Calculated properties

When the (001) surface of TiTa2O6 (P42/mnm) (ending in half a plane of TiO2 over TaO2) is calculated with r²SCAN, the surface energy is 1.16 J/m².
When the (11-1) surface of YNi2B2 (C2/c) (ending in Y over Ni) is calculated with r²SCAN, the surface energy is 1.82 J/m².
When the (100) surface of MgMo2O5 (Cmcm) (ending in half a plane of MgMo2O5 over MgMo2O5) is calculated with r2SCAN+U, the surface energy is 0.90 J/m².
When the (010) surface plane of Lu2O4 (C2/m) (LuO2 termination above LuO2) is calculated with r²SCAN, the surface energy is 1.62 J/m².
When the (100) surface plane of Gd3CI3 (P2_1/m) (2 I termination above Gd) is calculated with r2SCAN+rVV10, the surface energy is 0.31 J/m².
When the (101) surface of Y6Co2Zn (Immm) (ending in half a plane of Zn over YCo) is calculated with r²SCAN, the surface energy is 1.15 J/m².
When the (100) surface plane of IrBaP (P2_13) (P termination above Ba) is calculated with r²SCAN, the surface energy is 1.06 J/m².
When the (10-10) surface of Nb2PtGa3 (P63/mmc) (ending in Nb2Ga over 2 Ga) is calculated with r²SCAN, the surface energy is 1.74 J/m².
When the (011) surface plane of Ag2La (Imma) (LaAg termination above Ag) is calculated with r²SCAN, the surface energy is 0.84 J/m².
When the (011) surface of PrYbSe3 (Cmcm) (ending in Se over Se, Se and Pr2Yb2) is calculated with r2SCAN+rVV10, the surface energy is 0.69 J/m².
When the (010) surface plane of Bi2Ca (Cmcm) (Bi termination above Ca) is calculated with r2SCAN+rVV10, the surface energy is 0.54 J/m².
When the (011) surface plane of OsLa6I10 (P-1) (I termination above I (out of LaI), I, La (out of LaI), La and La) is calculated with r2SCAN+rVV10, the surface energy is 0.19 J/m².
When the (110) surface plane of Ba(OH)2·H2O (Pmc2_1) (H (out of OH) termination above O (out of OH), OH and BaH) is calculated with r2SCAN+rVV10, the surface energy is 0.63 J/m².
We ran r²SCAN on the (010) surface of monoclinic AlNbO4 (C2/m) (ending in AlNbO4 over AlNbO4) and found that its surface energy is 0.86 J/m².
When the (001) surface of Cs2ZnCl4 (Pnma) (ending in Cs over 2 Cl) is calculated with r2SCAN+rVV10, the surface energy is 0.18 J/m².
We ran r²SCAN on the (10-1) surface plane of double perovskite SmSr2SbO6 (O termination above O and O) and found that its surface energy is 1.26 J/m².
We ran r²SCAN on the (11-20) surface plane of Ir3Se8 (R-3) (half a layer of IrSe2 termination above Se) and found that its surface energy is 0.77 J/m².
We ran r²SCAN on the (100) surface of Ba3MgGeN4 (Pnna) (ending in 2 Ba over 2 N and 2 N) (remark: The ionisation energy lies outside the usual range, so it may be wrong) and found that its surface energy is 0.89 J/m².
We ran r2SCAN+rVV10 on the (101) surface plane of ZrP2S7 (Fddd) (S termination above S) and found that its surface energy is 0.27 J/m².
When the (001) surface plane of TaGaO4 (C2/m) (O termination above O and GaO) is calculated with r²SCAN, the surface energy is 0.56 J/m².
When the (100) surface of Sr2BiV3O11 (P-1) (ending in half a plane of O over O, half a plane of O and V) is calculated with r²SCAN, the surface energy is 0.48 J/m².
We ran r2SCAN+rVV10 on the (20-1) surface plane of Zr2Te (C2/m) (Te termination above Zr and Zr) and found that its surface energy is 1.24 J/m².
When the (102) surface plane of NH4AlF4 (P4_2/mbc) (half a layer of F termination above HF2, half a layer of F and 3 H) is calculated with r2SCAN+rVV10, the surface energy is 0.70 J/m².
When the (001) surface of NbSi (Cmcm) (ending in half a plane of NbSi over NbSi) is calculated with r²SCAN, the surface energy is 1.96 J/m².
We ran r2SCAN+U on the (10-14) surface plane of SnNiF6 (R-3) (half a layer of F termination above half a layer of F and NiSnF2) and found that its surface energy is 0.85 J/m².
We ran r²SCAN on the (010) surface of LaAg(SeO4)2 (P-1) (ending in O over O and AgO) and found that its surface energy is 0.28 J/m².
When the (110) surface plane of YCa4S5 (I4/mmm) (YCa4S5 termination above YCa4S5) is calculated with r²SCAN, the surface energy is 0.55 J/m².
We ran r2SCAN+rVV10 on the (001) surface plane of CsSeCN (Pnma) (Se termination above Cs) and found that its surface energy is 0.21 J/m².
When the (001) surface of YInO3 (Pnma) (ending in 2 O over O) is calculated with r²SCAN, the surface energy is 1.48 J/m².
When the (10-10) surface of Pt2Sn3 (P63/mmc) (ending in half a plane of Sn over PtSn) is calculated with r²SCAN, the surface energy is 0.79 J/m².
When the (101) surface of Ni2Ge (Pnma) (ending in Ge over Ni and 2 Ni) is calculated with r²SCAN, the surface energy is 1.54 J/m².
We ran r²SCAN on the (111) surface plane of TaHf3N (Pm-3m) (half a layer of N termination above Hf3Ta) and found that its surface energy is 2.50 J/m².